Simulation summary

1. rhombohedral BiSb₃Se₆ (space group R3m, No. 160), (0001) plane strained biaxially by -4.5%: DFT (LDA) energy relative to the unstrained cell 35.95 meV/atom, mean in-plane stress, positive in tension -5.047 GPa
2. tetragonal PbGeTi₂O₆ (space group I4mm, No. 107), (001) plane strained biaxially by -1%: PET-OMat-S (machine-learned potential) energy relative to the unstrained cell 1.485 meV/atom, mean in-plane stress, positive in tension -1.712 GPa
3. rhombohedral ordered AlP₀.₅Sb₀.₅ (space group R3m, No. 160), (0001) plane strained biaxially by -0.5%: MACE-MPA-0 (machine-learned potential) energy relative to the unstrained cell 0.513 meV/atom, mean in-plane stress, positive in tension -0.665 GPa
4. AlCu (space group Pmmn), +3.6% biaxial strain in the (010) plane: DFT-PBE (remark: doubtful) energy relative to the unstrained cell 13.54 meV/atom
5. rhombohedral NaAgClBr (space group R3m, No. 160), (0001) plane strained biaxially by -1.5%: PET-OMat-S (machine-learned potential) energy relative to the unstrained cell 1.502 meV/atom, mean in-plane stress, positive in tension -0.656 GPa
6. hexagonal MgZn₂O₃ (space group P6₃mc, No. 186), +1.6% [11̄00] uniaxial strain: DFT-PBEsol energy relative to the unstrained cell 1.087 meV/atom, uniaxial stress, positive in tension 1.949 GPa
7. orthorhombic Sr₃Ir₂O₇ (space group Ccce, No. 68), -2% [100] uniaxial strain: DFT-PBEsol energy relative to the unstrained cell 1.807 meV/atom, uniaxial stress, positive in tension -2.228 GPa
8. Pt3In5Al (space group P3m1), -0.5% uniaxial strain along [0001]: DFT-PBEsol (remark: doubtful) energy relative to the unstrained cell 0.237 meV/atom
9. NbAs (space group I41md), +1.2% uniaxial strain along [001]: SevenNet-l3i5 (machine-learned potential) energy relative to the unstrained cell 0.907 meV/atom, uniaxial stress, positive in tension 1.351 GPa
10. monoclinic ordered Si₀.₅Ge₀.₅ (space group Cm, No. 8), (001) plane strained biaxially by +1.6%, remaining dimensions unchanged: GFN1-xTB (tight binding) energy relative to the unstrained cell 6.453 meV/atom, mean in-plane stress, positive in tension 2.656 GPa
11. zinc-blende GaN (space group F-43m), +1.5% biaxial strain in the (001) plane: Tersoff (force field) energy relative to the unstrained cell 4.038 meV/atom, mean in-plane stress, positive in tension 3.767 GPa
12. Fe₂PCl, freestanding sheet, uniaxial ε = -0.5% along the shortest lattice translation: PET-OMat-S (machine-learned potential) energy relative to the unstrained cell 0.064 meV/atom, uniaxial stress, positive in tension -0.102 N/m